We ran harmonic transition-state theory on RPBE//rev-vdW-DF2 on the reaction RhF5* + AlH3F* → RhHF5* + AlH2F* on the Al/Rh-terminated RhAl(110) surface (remark: only an estimate, as no saddle converged; further bonds break past the saddle) and found that its log10 of the forward rate constant in s⁻¹ (200 °C, per site at unit coverages) is -6.3, its log10 of the forward rate constant in s⁻¹ (300 °C, per site at unit coverages) is -3.0 and its log10 of the forward rate constant in s⁻¹ (400 °C, per site at unit coverages) is -0.8.
When a substitutional tellurium atom neighboring a silicon vacancy in Si (charge -1, spin 1/2, about Cs symmetry, nucleus: Te with 3 Si at 2.62 to 2.64 Å, part of the defect, 3.32 Å from the atom with the most spin) is calculated with DD-PBE0 on HSE06 geometries (remark: the isotropic part lacks core polarization), the isotropic ¹²⁵Te hyperfine coupling a is 71.5 MHz and the axial ¹²⁵Te hyperfine coupling b (A∥ = a + 2b) is 5.44 MHz.